DFT results

formula, case, functional, remark, maximum harmonic vibrational wavenumber of H [cm^-1], net atomic charge of H from Bader analysis [e]
an O vacancy holding one H in amorphous In-Hf-Zn oxide (In:Hf:Zn = 3:1:2), "charge -1, with H bonded to In at 1.84 Å, Zn at 1.97 Å, and 2.39 Å from the nearest O", r2SCAN, a learned potential made the glass; this method's wavenumbers just missed their lab check, 1480, -0.48
an O vacancy holding one H in amorphous In-Ga-Sn oxide (In:Ga:Sn = 1:1:1), "charge +1, with H bonded to Sn at 1.84 Å, In at 2.02 Å, and 2.53 Å from the nearest O", r2SCAN, a learned potential made the glass; this method's wavenumbers just missed their lab check, 1429, -0.45
interstitial H in amorphous In-Sn-Zn oxide (In:Sn:Zn = 4:1:1), "charge -1, with H bonded to In at 2.02 Å, In at 2.06 Å, and 2.63 Å from the nearest O", r2SCAN, a learned potential made the glass; this method's wavenumbers just missed their lab check, 1034, -0.50
O vacancy holding one H in amorphous In-Si oxide (In:Si = 14:1), "charge -1, with H bonded to In at 1.77 Å, In at 1.98 Å, and 2.53 Å from the nearest O", r2SCAN, a learned potential made the glass; this method's wavenumbers just missed their lab check, 1675, -0.41
O vacancy holding one H in amorphous In-Sc oxide (In:Sc = 5:1), "charge -1, with H bonded to In at 1.77 Å, Sc at 2.01 Å, In at 2.03 Å, and 2.00 Å from the nearest O", r2SCAN, a learned potential made the glass; this method's wavenumbers just missed their lab check, 1725, -0.46
O vacancy holding one H in amorphous In-Hf oxide (In:Hf = 5:1), "charge +1, with H bonded to In at 1.95 Å, Hf at 2.23 Å, In at 2.29 Å, and 2.35 Å from the nearest O", r2SCAN, a learned potential made the glass; this method's wavenumbers just missed their lab check, 1237, -0.55
interstitial H in amorphous In-Al-Zn oxide (In:Al:Zn = 3:1:2), "charge -1, with H bonded to Zn at 1.70 Å, In at 1.96 Å, and 2.59 Å from the nearest O", r2SCAN, a learned potential made the glass; this method's wavenumbers just missed their lab check, 1353, -0.46
O vacancy holding one H in amorphous In-Sn oxide (In:Sn = 5:1), "charge -1, with H bonded to In at 1.87 Å, In at 1.89 Å, and 2.50 Å from the nearest O", r2SCAN, a learned potential made the glass; this method's wavenumbers just missed their lab check, 1392, -0.40
H interstitial in an amorphous In-Ti mixed oxide (In:Ti = 5:1 by moles of metal), "charge -1, with H bonded to In at 1.83 Å, In at 2.06 Å, and 2.40 Å from the nearest O", r2SCAN, a learned potential made the glass; this method's wavenumbers just missed their lab check, 1483, -0.43
interstitial H in amorphous In-Ge oxide (In:Ge = 5:1), "charge -1, with H bonded to In at 1.77 Å, and 2.40 Å from the nearest O", r2SCAN, a learned potential made the glass; this method's wavenumbers just missed their lab check, 1637, -0.42